{"formula": "C2H7FeO8P", "sg": "P21/c", "xc": "r2SCAN+U+rVV10", "mean Bader basin volume (Fe) [Å³]": 9.7, "mean Bader basin volume (H) [Å³]": 2.1, "mean Bader basin volume (C) [Å³]": 6.2, "mean Bader basin volume (P) [Å³]": 3.5, "mean Bader basin volume (O) [Å³]": 14.9}
{"formula": "C10H10B2N4", "sg": "P21/m", "xc": "r2SCAN+rVV10", "mean Bader basin volume (C) [Å³]": 12.8, "mean Bader basin volume (H) [Å³]": 8.0, "mean Bader basin volume (B) [Å³]": 2.5, "mean Bader basin volume (N) [Å³]": 11.0}
{"formula": "BaCoIrP2", "sg": "I-4m2", "xc": "r2SCAN", "mean Bader basin volume (Ba) [Å³]": 25.0, "mean Bader basin volume (Co) [Å³]": 11.6, "mean Bader basin volume (Ir) [Å³]": 19.1, "mean Bader basin volume (P) [Å³]": 19.2}
{"formula": "Nb2S", "sg": "P4/nmm", "xc": "r2SCAN+rVV10", "mean Bader basin volume (Nb) [Å³]": 16.0, "mean Bader basin volume (S) [Å³]": 19.5}
{"formula": "Sr2LaRhO6", "sg": "P21/c", "xc": "r2SCAN", "mean Bader basin volume (Sr) [Å³]": 16.9, "mean Bader basin volume (La) [Å³]": 17.8, "mean Bader basin volume (Rh) [Å³]": 10.2, "mean Bader basin volume (O) [Å³]": 14.1}
{"formula": "pseudo-hollandite RbCr5Se8", "xc": "r2SCAN", "mean Bader basin volume (Rb) [Å³]": 28.0, "mean Bader basin volume (Cr) [Å³]": 10.7, "mean Bader basin volume (Se) [Å³]": 28.4}
{"formula": "Nb2CoB2", "sg": "P4/mbm", "xc": "r2SCAN", "mean Bader basin volume (Nb) [Å³]": 12.2, "mean Bader basin volume (Co) [Å³]": 12.0, "mean Bader basin volume (B) [Å³]": 10.1}
{"formula": "C5H6O3", "sg": "P21/c", "xc": "r2SCAN+rVV10", "mean Bader basin volume (C) [Å³]": 7.8, "mean Bader basin volume (H) [Å³]": 5.3, "mean Bader basin volume (O) [Å³]": 17.4}
{"formula": "ordered Cu3In0.2Al0.8", "sg": "P4/mmm", "xc": "r2SCAN", "mean Bader basin volume (Cu) [Å³]": 13.6, "mean Bader basin volume (In) [Å³]": 15.8, "mean Bader basin volume (Al) [Å³]": 7.4}
{"formula": "Na2PuSbSe4", "sg": "P2/m", "xc": "r2SCAN+rVV10", "mean Bader basin volume (Na) [Å³]": 9.6, "mean Bader basin volume (Pu) [Å³]": 21.5, "mean Bader basin volume (Sb) [Å³]": 22.1, "mean Bader basin volume (Se) [Å³]": 36.1}
{"formula": "C2H6OS", "sg": "P21/c", "xc": "r2SCAN+rVV10", "mean Bader basin volume (C) [Å³]": 11.3, "mean Bader basin volume (H) [Å³]": 6.1, "mean Bader basin volume (O) [Å³]": 17.6, "mean Bader basin volume (S) [Å³]": 17.2}
{"formula": "InZr5S8", "sg": "C2/m", "xc": "r2SCAN", "mean Bader basin volume (In) [Å³]": 31.9, "mean Bader basin volume (Zr) [Å³]": 13.2, "mean Bader basin volume (S) [Å³]": 26.4}
{"formula": "BiGaO3", "sg": "R-3", "xc": "r2SCAN+rVV10", "mean Bader basin volume (Bi) [Å³]": 23.8, "mean Bader basin volume (Ga) [Å³]": 6.8, "mean Bader basin volume (O) [Å³]": 13.9}
{"formula": "Zr2CuAs", "sg": "Amm2", "xc": "r2SCAN", "mean Bader basin volume (Zr) [Å³]": 15.9, "mean Bader basin volume (Cu) [Å³]": 17.9, "mean Bader basin volume (As) [Å³]": 22.5}
{"formula": "MnSiTe3", "sg": "R-3", "xc": "r2SCAN+rVV10", "mean Bader basin volume (Mn) [Å³]": 13.6, "mean Bader basin volume (Si) [Å³]": 16.1, "mean Bader basin volume (Te) [Å³]": 36.9}
{"formula": "Sc6IrPt5", "sg": "Cmmm", "xc": "r2SCAN", "mean Bader basin volume (Sc) [Å³]": 10.0, "mean Bader basin volume (Ir) [Å³]": 25.2, "mean Bader basin volume (Pt) [Å³]": 25.1}
{"formula": "Mg4Ag2Zn2Ga", "sg": "P-1", "xc": "r2SCAN", "mean Bader basin volume (Mg) [Å³]": 6.9, "mean Bader basin volume (Ag) [Å³]": 27.7, "mean Bader basin volume (Zn) [Å³]": 27.2, "mean Bader basin volume (Ga) [Å³]": 25.3}
{"formula": "C15H18N4", "sg": "P-1", "xc": "r2SCAN+rVV10", "mean Bader basin volume (C) [Å³]": 9.5, "mean Bader basin volume (H) [Å³]": 6.5, "mean Bader basin volume (N) [Å³]": 14.3}
{"formula": "Y2PtGa", "sg": "P4/mmm", "xc": "r2SCAN", "mean Bader basin volume (Y) [Å³]": 15.6, "mean Bader basin volume (Pt) [Å³]": 29.3, "mean Bader basin volume (Ga) [Å³]": 27.4}
{"formula": "Ba2SnTe4", "sg": "P21/c", "xc": "r2SCAN+rVV10", "mean Bader basin volume (Ba) [Å³]": 29.9, "mean Bader basin volume (Sn) [Å³]": 25.1, "mean Bader basin volume (Te) [Å³]": 47.2}
{"formula": "CeAgIBr4", "sg": "C2/m", "xc": "r2SCAN+rVV10", "mean Bader basin volume (Ag) [Å³]": 22.3, "mean Bader basin volume (Ce) [Å³]": 19.6, "mean Bader basin volume (I) [Å³]": 47.1, "mean Bader basin volume (Br) [Å³]": 38.4}
{"formula": "C12H10F3N3O", "sg": "P-1", "xc": "r2SCAN+rVV10", "mean Bader basin volume (C) [Å³]": 8.7, "mean Bader basin volume (H) [Å³]": 5.9, "mean Bader basin volume (O) [Å³]": 18.4, "mean Bader basin volume (N) [Å³]": 14.2, "mean Bader basin volume (F) [Å³]": 15.1}
{"formula": "CaFe4Sn6", "sg": "I-42m", "xc": "r2SCAN", "mean Bader basin volume (Ca) [Å³]": 14.5, "mean Bader basin volume (Fe) [Å³]": 13.9, "mean Bader basin volume (Sn) [Å³]": 25.7}
{"formula": "Y2MgPdO6", "sg": "R-3", "xc": "r2SCAN", "mean Bader basin volume (Y) [Å³]": 12.7, "mean Bader basin volume (Mg) [Å³]": 4.4, "mean Bader basin volume (Pd) [Å³]": 10.3, "mean Bader basin volume (O) [Å³]": 12.5}
{"formula": "MgCo6AsP3", "sg": "Amm2", "xc": "r2SCAN", "mean Bader basin volume (Mg) [Å³]": 5.3, "mean Bader basin volume (Co) [Å³]": 10.4, "mean Bader basin volume (As) [Å³]": 16.8, "mean Bader basin volume (P) [Å³]": 14.1}
{"formula": "TiPd4Pt", "sg": "Cmmm", "xc": "r2SCAN", "mean Bader basin volume (Ti) [Å³]": 9.2, "mean Bader basin volume (Pd) [Å³]": 15.6, "mean Bader basin volume (Pt) [Å³]": 17.9}
{"formula": "LaScPt", "sg": "P4/nmm", "xc": "r2SCAN", "mean Bader basin volume (La) [Å³]": 26.4, "mean Bader basin volume (Sc) [Å³]": 11.8, "mean Bader basin volume (Pt) [Å³]": 36.6}
{"formula": "C21H14N2O3", "sg": "P21", "xc": "r2SCAN+rVV10", "mean Bader basin volume (C) [Å³]": 10.1, "mean Bader basin volume (H) [Å³]": 6.5, "mean Bader basin volume (O) [Å³]": 15.9, "mean Bader basin volume (N) [Å³]": 13.9}
{"formula": "Cs2AgHgCl5", "sg": "Cmc21", "xc": "r2SCAN+rVV10", "mean Bader basin volume (Cs) [Å³]": 36.7, "mean Bader basin volume (Ag) [Å³]": 24.6, "mean Bader basin volume (Hg) [Å³]": 20.8, "mean Bader basin volume (Cl) [Å³]": 31.9}
{"formula": "Na3Np3ZrS8", "sg": "R-3m", "xc": "r2SCAN", "mean Bader basin volume (Na) [Å³]": 9.5, "mean Bader basin volume (Np) [Å³]": 21.1, "mean Bader basin volume (Zr) [Å³]": 12.8, "mean Bader basin volume (S) [Å³]": 33.0}
{"formula": "Sc2CoZn", "sg": "Fm-3m", "xc": "r2SCAN", "mean Bader basin volume (Sc) [Å³]": 11.6, "mean Bader basin volume (Co) [Å³]": 23.0, "mean Bader basin volume (Zn) [Å³]": 22.3}
{"formula": "Nb2W3Mo2", "sg": "C2/m", "xc": "r2SCAN", "mean Bader basin volume (Nb) [Å³]": 14.2, "mean Bader basin volume (W) [Å³]": 17.5, "mean Bader basin volume (Mo) [Å³]": 16.7}